ZnP2O4H4 (Pmma), neutral interstitial P, 44-atom cell
functional: HSE06+D3(BJ)
remark: doubtful
calculated largest gap near E_F: 2.582 eV

V2CSn MAX phase, (11-20) surface plane, 7.7 Å film
functional: HISS
D(E) averaged from about 0.2 eV below to about 0.2 eV above E_F: 0.363 states/eV per atom